DFT results

r2SCAN+U gives RbAgMnI<sub>4</sub> [I-4] a magnetic moment of 0.00 Bohr magnetons per atom. DFT-r2SCAN predicts that MoNi [Pmma] has a magnetic moment of 0.00 Bohr magnetons per atom. DFT-r2SCAN predicts that K<sub>2</sub>HgTe<sub>4</sub> [I-42d] has a magnetic moment of 0.00 Bohr magnetons per atom. DFT-PBE gives Tl4ZrS4 [Cc] a magnetic moment of 0.00 Bohr magnetons per atom. r2SCAN+rVV10 gives RhOCl<sub>2</sub> [P4<sub>2</sub>/mcm] a magnetic moment of 0.00 Bohr magnetons per atom. DFT-r2SCAN predicts that L10 VIr [P4/mmm] has a magnetic moment of 0.00 Bohr magnetons per atom. HSEsol gives CsTlWO<sub>4</sub> [Pnma] a magnetic moment of 0.00 Bohr magnetons per atom. DFT-PBE gives CaCdPb [P6<sub>3</sub>mc] a magnetic moment of 0.00 Bohr magnetons per atom. DFT-r2SCAN gives MgHgSiS<sub>4</sub> [I-4] a magnetic moment of 0.00 Bohr magnetons per atom. r2SCAN+rVV10 predicts that Cs<sub>2</sub>NpBr<sub>6</sub> [Fm-3m] has a magnetic moment of 0.00 Bohr magnetons per atom. DFT-r2SCAN gives Ca2RhAg [Fm-3m] a magnetic moment of 0.00 Bohr magnetons per atom. r2SCAN+rVV10 predicts that Ba2NH [R-3m] has a magnetic moment of 0.00 Bohr magnetons per atom. r2SCAN+U gives MnReCl6 [P312] a magnetic moment of 0.00 Bohr magnetons per atom. DFT-r2SCAN predicts that CaRhSi [P4/nmm] has a magnetic moment of 0.00 Bohr magnetons per atom. r2SCAN+rVV10 gives B1 LaP a magnetic moment of 0.00 Bohr magnetons per atom. r2SCAN+rVV10 gives RuI2F4 [C2/m] a magnetic moment of 0.00 Bohr magnetons per atom. DFT-r2SCAN gives BeAlB [P-3m1] a magnetic moment of 0.00 Bohr magnetons per atom. DFT-r2SCAN predicts that KPbI<sub>3</sub>F<sub>2</sub> [I4mm] has a magnetic moment of 0.00 Bohr magnetons per atom. r2SCAN+rVV10 predicts that CsFeWCl<sub>7</sub> [P4<sub>2</sub>/mmc] has a magnetic moment of 0.00 Bohr magnetons per atom. r2SCAN+rVV10 gives AlTeBr [P2<sub>1</sub>/c] a magnetic moment of 0.00 Bohr magnetons per atom. DFT-r2SCAN gives BaCaFe4O8 [P-31m] a magnetic moment of 0.00 Bohr magnetons per atom. r2SCAN+rVV10 gives NaAg2TaTe4 [P-42m] a magnetic moment of 0.00 Bohr magnetons per atom. DFT-r2SCAN predicts that RbTl<sub>4</sub>Br<sub>5</sub> [C2/m] has a magnetic moment of 0.00 Bohr magnetons per atom. DFT-r2SCAN gives CoHf<sub>2</sub>N<sub>2</sub> [I4/mmm] a magnetic moment of 0.16 Bohr magnetons per atom.